{"compound": "L12 SnPd3", "method": "r²SCAN", "enthalpy of formation [eV per atom]": -0.50}
{"compound": "CaLaGaO4", "space_group": "Pnma", "system": "holes", "method": "r²SCAN with spin–orbit coupling", "remark": "The holes are so heavy that they may hop rather than move in bands, which the calculation assumes", "S (900 K, doping 1e+18 cm⁻³) [μV K⁻¹]": 836, "S (900 K, doping 1e+19 cm⁻³) [μV K⁻¹]": 637, "S (900 K, doping 1e+20 cm⁻³) [μV K⁻¹]": 439, "S (900 K, doping 1e+21 cm⁻³) [μV K⁻¹]": 241}
{"compound": "tetragonal Ga7CuSr2", "space_group": "P-4m2, #115", "method": "r²SCAN", "plasma frequency ω_p [eV]": 4.8, "root-mean-square Fermi velocity [×10⁶ m/s]": 0.75, "logarithmic average phonon frequency ω_log [meV]": 8.2, "root-mean-square phonon energy ħω_2 weighted by electron–phonon coupling [meV]": 14, "product λ⟨ω²⟩ of electron-phonon coupling strength and mean-square phonon energy [meV²]": 120, "phonon energy ħω where cumulative λ(ω) reaches λ/2 [meV]": 9.9}
{"compound": "triclinic Nb2S9", "space_group": "P-1, #2", "system": "p-type carriers", "method": "r²SCAN with spin–orbit coupling", "remark": "The undoped crystal's own electrons and holes change the coefficient by 10 μV/K or more up to 10¹⁸ per cm³ at 900 K, and the second set's often at heavier doping and lower temperature too. Those values hang on the gap, and on giving electrons and holes the same relaxation time. r2SCAN usually makes a gap too narrow. HSE06 gives these bands a gap of 2.04 eV", "S (600 K, doping 1e+18 cm⁻³) [μV K⁻¹]": 694, "S (600 K, doping 1e+19 cm⁻³) [μV K⁻¹]": 496, "S (600 K, doping 1e+20 cm⁻³) [μV K⁻¹]": 297, "S (600 K, doping 1e+21 cm⁻³) [μV K⁻¹]": 95}